First-principles data

Ba₂SrPbTeS₃ (Pm, monoclinic) | PBEsol | formation enthalpy -1.65 eV atom⁻¹
Ba₃P₂O₂Se₆ (P3̄m1, trigonal), (0001) biaxial strain, ε = -1.5% | r²SCAN | lattice parameter a 7.167 Å | unit-cell parameter c 8.044 Å | D_calc 4.547 g/cc | average nearest-neighbour interatomic distance 2.140 Å | shortest O–neighbor distance in the first coordination shell 1.516 Å | maximum first-shell O–neighbour separation r_max 1.516 Å